## CaAgAsO4 (I-4), neutral interstitial F atom (F_{i}), 28-atom cell
GGA-PBEsol results
net spin magnetic moment per cell: 1.001 μ_B
largest on-site spin moment: 0.310 μ_B

## Ta4ZnGaC2 (P-6m2), (11-20) face, 4.6 Å film
HISS+SOC results
calculated electronic band gap: 0.0 eV

## Ir3PtGe4 (Pm), As substituting for Ge (As_{Ge}) (next to 4 Ir and 2 Pt), 1 in 16
r²SCAN results
energy of substitution: 0.1 eV

## Co2Ge3O8 (C2/m), (100) face, 4.8 Å film
HSE results
calculated electronic band gap: 3.6 eV